DFT results

Ag$_{2}$CaBaTeSF$_{2}$ (Imm2) by r²SCAN -> harmonic mean of the directional hole effective masses 0.688 m0
ordered In$_{0.5}$Ga$_{0.25}$Al$_{0.25}$P$_{0.25}$As$_{0.75}$ (Fmm2) by r²SCAN -> harmonic mean of the directional hole effective masses 0.159 m0, formation energy referenced to the Pmm2 phases of In$_{3}$AlPAs$_{3}$ and Ga$_{3}$AlPAs$_{3}$ 8.043 meV/atom
Li$_{4}$Si$_{2}$SeS$_{5}$ (Cm) by HSE -> harmonic mean of the directional hole effective masses 1.398 m0
Al$_{2}$In$_{3}$P$_{4}$Sb (R3m) by r2SCAN+D4 -> harmonic mean of the directional hole effective masses 0.268 m0
Ti$_{3}$ZrCd$_{8}$O$_{16}$ (P2) by r²SCAN -> harmonic mean of the directional hole effective masses 1.500 m0, 50th-percentile optical transition energy 6.691 eV, formation energy referenced to the P4322 phases of Cd$_{2}$TiO$_{4}$ and Cd$_{2}$ZrO$_{4}$ 3.581 meV/atom
CuSrO$_{6}$I (P312) by HISS -> harmonic mean of the directional hole effective masses 2.282 m0, largest single-site spin moment (m$_{max}$) 1.139 Bohr magnetons
MnNaKH$_{6}$ (F$\bar{4}$3m) by r²SCAN (remark: doubtful) -> harmonic mean of the directional hole effective masses 1.928 m0
InLuI$_{6}$ (C2), 2D sheet, number of layers: 2 by HSE06+D3 (remark: doubtful) -> harmonic mean of the directional hole effective masses 0.709 m0